According to HISS, the (010) surface of CaP4 (P21/c) (12.9 Å film) has an electron affinity χ of 3.42 eV.
According to HSE06, neutral antisite silicon on the germanium sublattice (site 3 of 7) in Ge7SiC4 (P3m1, trigonal) (36-atom cell) has a density of states within about 0.4 eV of the Fermi energy of 0.131 states/eV per atom.
At the PBEsol level, Ta2Ru5As (Pbam, orthorhombic) shows a formation energy from the elements of -0.38 eV/atom.
At the PBEsol level, the neutral platinum vacancy in ScRhPtZn (F-43m, cubic) (32-atom cell, from the pure elements) shows a defect formation enthalpy ΔHf of 2.04 eV.